Computed values

TiN, +1.5% equibiaxial strain in (001); MEAM (force field); elastic strain energy 9.433 meV atom⁻¹; mean in-plane stress σ∥ (positive = tensile) 10.20 GPa
TiRu2In [P4/mmm]; PET-MAD-S 1.6 (machine-learned potential); cell volume per atom 15.5 A^3/atom
K₂Na₂V₂O₇ [P6₃/mmc, no. 194]; DFT (r2SCAN); largest local magnetic moment (spin contribution) 0.000 μB
CsPbSnF5 [Fmmm]; DFT (LDA) (remark: without LO-TO splitting); top zone-centre optical mode 379 cm⁻¹